DFT results

CdSiAsP (P-4, No. 81), superlattice with a 2 + 2 repeat by GGA-PBEsol → mean atomic volume 22.3 A^3/atom
Pt2Co8WMo (P-4m2, No. 115), superlattice with a 1 + 1 repeat by PET-OMat-S (machine-learned potential) → mean atomic volume 12.1 A^3/atom
InPtBaGe2 (I4mm, No. 107) by r2SCAN meta-GGA → mean atomic volume 23.5 A^3/atom
YCaSeS (P4/mmm, No. 123), superlattice with a 1 + 1 repeat by DFT-LDA → density of states N(E) averaged over approximately E_F ± 0.4 eV 0.313 states/eV per atom